Calculated properties

## cubic Sc2O3 (Ia-3, No. 206), vacancy-B pair (V_Sc–B_Sc), at the global minimum of its migration energy profile
DFT-r2SCAN results
remark: a rival form or path lies close; not checked against measurements
minimum eigenvalue of the elastic dipole tensor P(q = -3), electron chemical potential at the VBM (positive for a defect that expands the host): 2.9 eV
elastic dipole P_mid (intermediate eigenvalue, positive for outward expansion of the crystal), charge -3, E_F = VBM: 7.7 eV
most positive principal value of the elastic dipole tensor for charge state -3, Fermi level pinned at the VBM (positive for an expansive defect): 13.4 eV

## a-InGaZnO4 at a low density of 5.24 g/cm³, O atom (bonded to 2 Ga and 1 Zn; 2.50 Å from the defect) at interstitial H (charge -1; as H on metal; nearest metals Ga at 1.6 Å, Zn at 1.8 Å, Ga at 3.0 Å, Zn at 3.2 Å and Ga at 3.3 Å)
LAK on r2SCAN geometries results
remark: such values missed their lab check; a learned potential made the glass; usually not the lowest form at this charge
¹⁷O NMR quadrupolar coupling parameter C_Q: 4.43 MHz

## fluorinated monoclinic HfO2(-111), with 18.3 F per nm², one impact of a neutral 25 eV Ar atom, incident along the normal, aimed at a point 0.1 Å from the highest Hf atom, on a line that passes 0.54 Å from F 1.8 Å above the top and 0.10 Å from Hf at the top, slab at 0 K
RPBE on r2SCAN geometries results
remark: not checked against measurements; one trajectory, not a mean
residual energy change ΔE (relaxed slab and departed species at rest minus unperturbed slab and free projectile): 1.00 eV

## clean α-Al2O3(0001), F atom (bonded to C, and to Al of the surface; one of 2 alike) of intact adsorbed hexafluoroacetylacetone (enol), adsorbed at an areal density of 0.73/nm²
PBEsol ΔSCF on r2SCAN+rVV10 geometries results
remark: its lab check passed, but had no case like this; at best metastable, as a reacted form is lower; a bond of the surface opens
fluorine 1s ionisation energy referred to the adsorbate-free surface's vacuum level after calibration against a single measured line: 693.69 eV